At the r2SCAN level, Mg3Cd3Zn2O8 (Pmm2) (-1.5% biaxial strain in the (001) plane) shows a longest Mg bond length in the first coordination shell of 2.258 Å and an out-of-plane strain normal to (001) of 1.280 %.
According to PBE, orthorhombic calcium magnesium fluoride (CaMgF$_{4}$) (Cmc2$_{1}$, #36) has a longest Mg bond length in the first coordination shell of 2.109 Å.
At the PBEsol level, orthorhombic magnesium zinc oxide (Mg$_{5}$ZnO$_{6}$) (Cmmm, #65) (at 8 GPa) shows a longest Mg bond length in the first coordination shell of 2.089 Å and a ΔV/V$_{0}$ of -4.312 %.
According to r2SCAN+D3(BJ), orthorhombic magnesium cadmium tin oxide (MgCd$_{2}$SnO$_{4}$) (Amm2, #38) (uniaxial [010] strain of -2%) has a longest Mg bond length in the first coordination shell of 2.042 Å and a ⟨ε$_{⊥}$⟩ of 0.518 %.
At the r2SCAN level, monoclinic magnesium tin zinc oxide (MgSnZn$_{2}$O$_{4}$) (C2/m, #12) (at 12 GPa) shows a longest Mg bond length in the first coordination shell of 2.095 Å and a ΔV/V$_{0}$ of -9.250 %.
According to PBE, monoclinic Mg$_{3}$Hg$_{3}$Se$_{5}$S (Cm, #8) ((001) in-plane biaxial strain of +0.5%) has a longest Mg bond length in the first coordination shell of 2.629 Å and an out-of-plane strain normal to (001) of -0.409 %.
At the PBEsol level, orthorhombic MgCuZn intermetallic (Imma, #74) ((001) in-plane biaxial strain of +1.6%) shows a longest Mg bond length in the first coordination shell of 3.125 Å and an out-of-plane strain normal to (001) of -1.161 %.
According to PBE, alpha-PbO2-type magnesium hydride has a longest Mg bond length in the first coordination shell of 2.001 Å.